Calculated properties

## K3TmV2O8 (P-3m1, no. 164)
DFT (r2SCAN) results
electron Frohlich coupling: 6.60
hole Frohlich coupling: 9.49
mean longitudinal polar phonon: 37 meV

## TlTbS2 (R-3m, no. 166)
r2SCAN+rVV10 and r2SCAN results
electron Frohlich coupling: 2.35
electron polaron binding: 69 meV
electron polaron mass: 1.6 m_e
hole Frohlich coupling: 1.40
hole polaron binding: 41 meV
hole polaron mass: 0.45 m_e